MnO2 [R-3m]; r2SCAN+U+rVV10; electron mass m* in the basal (ab) plane 0.85 m_0; electron effective mass along [001] 1.4 m_0
Ac2 H4 Se1 [R3̄m]; r2SCAN; electron mass m* in the basal (ab) plane 1.1 m_0; electron effective mass along [001] 1.1 m_0
F1 La1 O3 Se1 [P1̄]; r2SCAN; electron effective mass along an axis tilted 6 degrees from [111] 0.83 m_0; effective mass m_n* for electrons 14° away from the a axis 5.1 m_0; electron effective mass along an axis tilted 8 degrees from [011̄] 26 m_0
Cr2 F9 K1 Pb1 [Pnma]; r2SCAN+U; conduction-band effective mass along b 3.5 m_0; m_e* along a 4.9 m_0; electron effective mass along [001] 5.2 m_0
C16H11AgN4O3 [P-1]; r2SCAN+rVV10; electron effective mass along an axis tilted 4 degrees from [101̄] 0.78 m_0; effective mass m_n* for electrons 30° away from the a axis 18 m_0
Bi1 Cl6 K1 Li2 [R3̄]; r2SCAN+rVV10; electron mass m* in the basal (ab) plane 0.90 m_0; electron effective mass along [001] 11 m_0
Ca1 F5 Ru1 [C2/c]; r2SCAN; conduction-band effective mass along b 31 m_0
C26H24Br2CoN4O8 [P-1]; r2SCAN+rVV10; effective mass m_n* for electrons 3° away from the a axis 3.1 m_0; electron effective mass m* along a direction tilted 10° from the reciprocal axis b* 25 m_0
As2 La2 Mn1 O2 Zn1 [P4̄m2]; r2SCAN; electron mass m* in the basal (ab) plane 0.48 m_0; electron effective mass along [001] 50 m_0
Ca1 S5 Sn2 [Pmmn]; r2SCAN+rVV10; m_e* along a 0.23 m_0; electron effective mass along [001] 0.40 m_0; conduction-band effective mass along b 0.67 m_0
Cr1 Fr2 H6 Na1 [P3̄m1]; r2SCAN; electron mass m* in the basal (ab) plane 1.1 m_0; electron effective mass along [001] 0.95 m_0
LiCaAcSe3 [P21/m]; r2SCAN+rVV10; conduction-band effective mass along b 0.34 m_0; effective mass m_n* for electrons 4° away from the a axis 0.37 m_0; electron effective mass at 4° from c* 4.3 m_0